Simulation summary

| crystal | theory | result |
|---|---|---|
| Sb-doped a-Ti0.33(Si,Ge)0.67/Si0.5Ge0.5 interface (sample 4, dopant on Si site 7 of the film, next to 4 Ti, 2 Ge and 2 Si) | r2SCAN (VASP, relaxed) | bulk-to-site segregation energy -0.718 eV; electron SBH shift -0.0221 eV; volume increase due to the dopant 6.79 Å^3 |
| Ru (10-14) GB with a vacancy at the compressed site | r2SCAN (our DFT code, on a learned potential's structure) | RA 0.6129 fΩ m² |
| oxygen on a monolayer of Pt on Os on Ir(111) at +3% strain | PET-MAD (a learned potential) | oxygen adsorption energy (θ = 1/4 ML) -1.81 eV; incremental adsorption energy of O from 1/4 to 1/2 ML coverage -1.11 eV; E_ads(O) from 1/2 to 1 ML -0.16 eV; ν(O–surface) at 1/4 ML coverage 407 cm-1 |
| Cu Σ3(110) twist GB containing a monovacancy on the large-volume site | DFT (r2SCAN) | segregation energy normalized by the number of defects -0.0948 eV; grain-boundary energy γGB 1.46 J/m^2; excess volume Vex 0.512 angstrom; RA 0.258 fΩ m² |
| O_ads on Nb(110) (O2 dose 2 L, dosing temperature 600 K) | kinetic Monte Carlo on PET-MAD (a learned potential) | θO 0.43 ML |
| (10-12) grain boundary in Ru with S substituted at the small-volume site | LDA (SIESTA, unrelaxed, minimal basis) | RA 0.5217 fΩ m² |
| As in a void of the film (site 2, with 1 Ti and 6 Si as neighbours) at a contact of amorphous Ti0.33Si0.67 on Si, sample 2 | PET-MAD (a learned potential, unrelaxed) | bulk-to-site segregation energy 3.53 eV |
| AlF + H3Si–PH2 insertion reaction | CCSD(T) at the basis limit | entrance-channel well depth 9.19 kJ/mol; ΔE‡ for insertion 104.86 kJ/mol; energy of reaction -82.53 kJ/mol |
| substitutional C on Si site 3 (1 Ti and 4 Si neighbors) in layer 2 of the a-Ti0.62Si0.38/Si interface (sample 1) | a tunnelling model on r2SCAN (VASP, relaxed) | log10 of the specific contact resistivity in Ω·cm² -9.07 |
| decomposition of (HO)(H3C)2Si–OCH2F by loss of CH2O | MP2 (Psi4) | E_act 1.550 eV; ΔEr -0.002 eV |
| atom of phosphorus inserted among 4 Ti and 4 Si neighbours in a void of the amorphous Ti0.50Si0.50 contact film on Si (sample no. 17, site no. 3) | DFT (r2SCAN) | volume increase due to the dopant 11.6 Å^3; post-dopant-removal residual energy 0.00021 eV; magnitude of the residual volume change after removing the dopant 0.069 Å^3 |
| Al jump between two O neighbors of Si⁴⁺ in Si(111)/SiO2 interface model A (site 9, Si-O-Si bond angles of 133° and 132°) | PET-MAD (a learned potential) | formation energy referenced to the atom in crystalline Si 1.91 eV; final-state energy relative to the initial state of the hop 0.448 eV |
| F2(HO)Si-OSiH3 + HF + H2O reaction | B3LYP-D4 (PySCF) | E_act 0.115 eV; ΔEr -0.034 eV |
| atom of phosphorus moving along the Si(III)-O-Si(IV) bridge (no. 19, bridging angle 143°) at the model A interface of silicon (110) and SiO2 under an applied strain of +4.4% | HSE06 (VASP, on relaxed structures, test path: True) | final-state energy relative to the initial state of the hop 0.0428 eV; migration barrier 1.11 eV |
| oxygen adsorbed on a Re bilayer on Ta(110) at a strain of -4.8% | PET-MAD (a learned potential) | oxygen adsorption energy (θ = 1/4 ML) -4.70 eV; incremental adsorption energy of O from 1/4 to 1/2 ML coverage -4.48 eV; E_ads(O) from 1/2 to 1 ML -3.80 eV; ν(O–surface) at 1/4 ML coverage 524 cm-1 |
| In-on-Si defect in atomic layer 3 (site 1, next to 4 Si atoms) of the Si/amorphous Ti0.50Si0.50 junction, sample 11 | PET-MAD (a learned potential, unrelaxed) | bulk-to-site segregation energy -0.0478 eV |
| Sb hopping along Si³⁺-O-Si⁴⁺ at a Si(110)/SiO2 interface, model A (across 19: Si-O-Si 143°) at -1.2% strain | r2SCAN (VASP, on a learned potential's structure) | formation energy referenced to the atom in crystalline Si 3.98 eV; final-state energy relative to the initial state of the hop -1.83 eV; migration barrier 0.221 eV |
| beryllium migrating across the O–Si(IV)–O unit around site 9 in SiO2 glass (model A, 123° and 127° Si–O–Si bridges) | PET-MAD (a learned potential) | final-state energy relative to the initial state of the hop -1.56 eV; migration barrier 0.394 eV |
| S for Ge in plane 3 (site 6, with 1 Ge and 3 Si as neighbours) at a contact of amorphous Ti0.50(Si,Ge)0.50 on Si0.5Ge0.5, wide sample 7 | HSE06 + SOC | bulk-to-site segregation energy -1.33 eV; electron SBH shift -0.246 eV |
| oxygen adsorbed on a single atomic layer of nickel on iron (110) | PET-MAD (a learned potential) | oxygen adsorption energy (θ = 1/4 ML) -3.44 eV; incremental adsorption energy of O from 1/4 to 1/2 ML coverage -2.21 eV; E_ads(O) from 1/2 to 1 ML -0.619 eV; ν(O–surface) at 1/4 ML coverage 439 cm-1 |
| S-on-Ge defect in atomic layer 5 (site 1, next to 4 Ge atoms) of the Ge/amorphous Ti0.50Ge0.50 junction, sample 1 | r2SCAN (VASP, relaxed) | bulk-to-site segregation energy -0.0893 eV; electron SBH shift -0.766 eV; volume increase due to the dopant 5.05 Å^3 |
| N hopping along Si⁰-Ge(for Si³⁺)-S(for O) at a rough Si(001)/SiO2 interface (entry 19: Si-Si 2.35 Å, Si-O-Si 140°) | PET-MAD (a learned potential) | formation energy referenced to the atom in crystalline Si -0.867 eV; migration barrier 2.13 eV |
| Sb_Si at the a-Ni0.50(Si,Ge)0.50/Si0.5Ge0.5 contact (sample 4, plane 2, site 4, neighbors: 1 Ni, 2 Ge, 2 Si) | r2SCAN (VASP, relaxed) | bulk-to-site segregation energy -0.98 eV; electron SBH shift -0.205 eV; volume increase due to the dopant 11.0 Å^3 |
| B substituting for Ge in plane 2 (site 3, 2 Ge and 2 Si neighbors) at the a-Ti0.62(Si,Ge)0.38/Si0.5Ge0.5 interface, sample 1 | DFT (r2SCAN) | volume increase due to the dopant -11.5 Å^3; post-dopant-removal residual energy 7e-05 eV; magnitude of the residual volume change after removing the dopant 0.0017 Å^3 |